First-principles data

Be2SnPbSb4 (I-4) was studied in PBEsol, where its density of states N(E) averaged over approximately E<sub>F</sub> ± 0.2 eV equals 0.108 states/eV per atom.